MoSi8W2Zr (space group Pmmm, No. 47) by r²SCAN → resistivity ρ at 300 K 17.9 μΩ cm
BaPdSnSi2 (space group I4mm) by PBEsol → resistivity ρ at 300 K 18.4 μΩ cm
C3Ti2Zr (space group Immm, No. 71) by PBEsol → resistivity ρ at 300 K 17.5 μΩ cm
TiCuSiP (space group P4/nmm), on the lattice of ZrCuSiP by PBEsol → resistivity ρ at 300 K 32.1 μΩ cm
Zr6BSi2 (space group P-62m), on the lattice of Ti6BSi2 by r²SCAN → resistivity ρ at 300 K 68.0 μΩ cm
GeTi2 (space group P4/nmm, No. 129) by PBEsol → resistivity ρ at 300 K 41.6 μΩ cm
Al4CuRh (space group P3m1, No. 156) by r²SCAN → resistivity ρ at 300 K 7.3 μΩ cm
ordered Ta0.5Nb0.5Mo (space group C2/m, No. 12) by r²SCAN → resistivity ρ at 300 K 6.1 μΩ cm
PtCu2Al (space group P2/m) by PBEsol → resistivity ρ at 300 K 8.7 μΩ cm
CN3TiW3 (space group P-6m2, No. 187) by PBEsol → resistivity ρ at 300 K 15.7 μΩ cm
Cu2GeSr (space group R-3m, No. 166), using the SrCu2Sn cell parameters by PBEsol → resistivity ρ at 300 K 31.6 μΩ cm
GaPt2Sc (space group I-4m2, No. 119) by r²SCAN → resistivity ρ at 300 K 19.7 μΩ cm
TaIr (space group Cmcm) by PBEsol → resistivity ρ at 300 K 26.3 μΩ cm
δ-AuSn (space group P63/mmc, No. 194) by r²SCAN → resistivity ρ at 300 K 11.8 μΩ cm [measured: resistivity 10 μΩ cm (nickel arsenide structure, 298 K, approximate)]
LaNiPtSi (space group R3m, No. 160) by PBEsol → resistivity ρ at 300 K 16.6 μΩ cm
MoSi2Ti3 (space group Fmm2, No. 42) by PBEsol → resistivity ρ at 300 K 39.3 μΩ cm
NSc2Si2Y2 (space group I4/mmm, No. 139), using the Y2Sc2Ge2N cell parameters by PBEsol → resistivity ρ at 300 K 80.5 μΩ cm
GaNiTi2 (space group P4/mmm, No. 123) by PBEsol → resistivity ρ at 300 K 27.1 μΩ cm
MoN4V3 (space group P-6m2, No. 187) by PBEsol → resistivity ρ at 300 K 9.5 μΩ cm
MgNb2Si2 (space group P4/mbm, No. 127), using the MgMo2Si2 cell parameters by PBEsol → resistivity ρ at 300 K 27.8 μΩ cm
Ti2W3 (space group R-3m, No. 166) by r²SCAN → resistivity ρ at 300 K 28.0 μΩ cm
GeNbSi3W (space group Cm, No. 8) by PBEsol → resistivity ρ at 300 K 14.8 μΩ cm
MoSi6Ta2 (space group C222, No. 21) by PBEsol → resistivity ρ at 300 K 42.2 μΩ cm
GaPt2SrZn (space group I-4m2, No. 119) by PBEsol → resistivity ρ at 300 K 14.8 μΩ cm